DFT results

We ran rVV10 on a tin-for-magnesium substitution in Ca4MgAg5 (P4/mmm) (substituted fraction x = 1/4) and found that its electronic density of states near the Fermi level (within about 0.4 eV) is 0.548 states/eV per atom.
We ran PBEsol on the (10-10) surface of Rh2Ni (P-3m1) (9.1 Å film) and found that its net magnetization is 0.28 μB/atom.
We ran EV93 on an YSiO(11-20) slab (R-3m) (3.8 Å slab) and found that its electron affinity χ is 2.91 eV.
When a neutral Bi vacancy in BaCaBiBr (R-3m) (32-atom cell, from the pure elements) is calculated with HSE06 (remark: doubtful: it includes the strain energy of another functional's geometry), the formation energy is 3.92 eV.
We ran LDA on a Na2TlAs(010) slab (P21/m) (6.8 Å slab) and found that its valence band maximum below the vacuum level is 3.52 eV.
When a Ti2AgCu3(11-20) slab (P3m1) (8.1 Å slab) is calculated with HSE06, the E_vac − E_F is 3.70 eV.
We ran AM05 on a Ba2ScO4(001) slab (I4/mmm) (6.6 Å slab) and found that its electronic density of states near the Fermi level (within about 0.2 eV) is 1.288 states/eV per atom.
We ran r2SCAN on a Mg3La2Pd2(100) slab (C2/m) (4.8 Å slab) and found that its electronic density of states near the Fermi level (within about 0.2 eV) is 0.922 states/eV per atom.
We ran HSE06 on Sr3Sc2O6 (I4/mmm) and found that its calculated max. energy gap near E_F is 4.034 eV and its calculated energy gap between occupied and unoccupied states is 4.034 eV.
We ran r2SCAN on a Pb3SnSe4(010) slab (C2/m) (10.7 Å slab) and found that its average nearest-neighbor distance ⟨d_NN⟩ is 2.888 angstrom, its z_max − z_min of the slab's atomic positions is 8.539 angstrom and its minimum nearest-neighbour distance is 2.761 angstrom.
We ran r2SCAN on an In5N2P3(010) slab (Cm) (5.8 Å slab) and found that its average nearest-neighbor distance ⟨d_NN⟩ is 2.242 angstrom, its z_max − z_min of the slab's atomic positions is 4.641 angstrom and its minimum nearest-neighbour distance is 2.071 angstrom.
When a neutral Ti interstitial in CuTi2O5 (C2/c) (32-atom cell) is calculated with HSE06, the calculated max. energy gap near E_F is 1.102 eV, the calculated energy gap between occupied and unoccupied states is 1.102 eV, the total spin moment per cell is 0.000 μ_B and the maximum local spin moment is 0.000 μ_B.
When the (100) surface of BaAu2InSn (I-4m2) (6.9 Å film) is calculated with r2SCAN, the E_vac − E_F is 3.59 eV.
When a MgHfSb(001) slab (P4/nmm) (14.7 Å slab) is calculated with PBEsol, the surface energy γ is 0.63 J/m2.
We ran r2SCAN on ScAuGa (P31m) and found that its electronic density of states near the Fermi level (within about 0.4 eV) is 0.298 states/eV per atom.
We ran r2SCAN on Hf2NbVN4 (Cm) and found that its ΔH_f is -1.55 eV atom⁻¹.